Calculated properties

Zr<sub>2</sub>Hf<sub>2</sub>N<sub>3</sub> [P-1], S-for-N substitution (next to 2 Hf and 4 Zr), 1 in 12 | HSE06 (remark: doubtful: it includes the strain energy of another functional's geometry) | substitutional energy: 2.0 eV
Mg3Zn4O7 [C2], F substituting for O (site 3 of 4), 1 in 14 | HSE06 (remark: doubtful: it includes the strain energy of another functional's geometry) | substitutional energy: 0.6 eV
CoSc<sub>7</sub>Cl<sub>12</sub> [R-3], Ca-for-Sc substitution (next to 5 Cl and 1 Co), 1 in 14 | PBEsol | substitutional energy: -0.1 eV
Ga<sub>3</sub>Ir<sub>4</sub>ScLa<sub>2</sub> [C222], Sr-for-La substitution, 1 in 6 | r²SCAN | substitutional energy: 0.9 eV